Computed values

Crystal	Space group	Case	Method	Remark	Result
single Ir interstitial in low-density amorphous SiO2	-	charge +1, Fermi level at mid-gap, mean over cells' lowest sites	r2SCAN+rVV10 on r2SCAN geometries	not checked against measurements; the glass is a bond-switching model	E_sol (ref. bulk Ir) 5.85 eV; insertion energy relative to an isolated Ir atom -1.73 eV
InAl3P4	P-43m	O on P's site, an ordered alloy, in the growth that favours it most, with chemical potentials relative to the elements of -5.02 eV for O and -0.76 eV for P	r2SCAN with HSE06 band edges	not checked against measurements	formation energy in the +1 charge state with the Fermi level at the valence band maximum 1.54 eV; formation energy in the 0 charge state with the Fermi level at the valence band maximum 3.11 eV; formation energy in the -1 charge state with the Fermi level at the valence band maximum 4.50 eV; ΔHf (EF = E_VBM + Eg/2) 2.74 eV